Simulation summary

Calculations on a manganese–nitrogen defect pair (Mn_Ga–N_i) in gallium(III) nitride (charge -1, spin 2, about Cs symmetry, nucleus: Ga with 4 N at 1.89 to 1.96 Å, 3.21 Å from the atom with the most spin, mean of 2 alike) with r2SCAN on HSE06 geometries (remark: the isotropic part lacks core polarization; in a test radical the isotropic part was over 25% off the all-electron value) yield an isotropic hyperfine parameter a(⁶⁹Ga) of 9.65 MHz and an anisotropic part (A∥ − a_iso)/2 of the ⁶⁹Ga hyperfine interaction of 0.46 MHz.
Calculations on a nitrogen–yttrium defect pair (N_O–Y_Zr) in zirconium orthosilicate in I41/amd, #141 (charge 0, spin 1, about Cs symmetry, nucleus: O with 1 Si at 1.60 Å and 2 Zr at 2.14 to 2.28 Å, 2.7 Å from the atom with the most spin, mean of 2 alike) with r2SCAN on HSE06 geometries (remark: the sign means little, as η is near 1) yield a quadrupolar coupling constant χ of oxygen-17 of -2.19 MHz.
Calculations on substitutional defect Sb_S in an unsupported 1T-PtS2 sheet one monolayer thick with r2SCAN+rVV10 (remark: such values missed their lab check) yield a (+1/0) donor level above the valence band of 0.12 eV, a (+1/0) donor level below the conduction band of 1.94 eV, a Fermi-level position of the +1/0 charge-state transition, with the vacuum level as zero of -6.56 eV, a (0/-1) acceptor level above the valence band of 1.04 eV, a (0/-1) acceptor level below the conduction band of 1.03 eV and a Fermi-level position of the 0/-1 charge-state transition, with the vacuum level as zero of -5.64 eV.
Calculations on the P63mc phase of GaN incorporating 2.7×10²¹ P atoms per cm³ in place of 6.25% of its N atoms (periodic array of neutral dopants, at the undoped r2SCAN lattice, no spin-orbit coupling) with TASK on r2SCAN geometries (remark: not checked against measurements) yield a ΔEC on doping (host-core aligned) of 0.074 eV, a spectral weight retained by the conduction band edge of 87 % and a P-projected weight of the conduction-band edge of 1.1 %.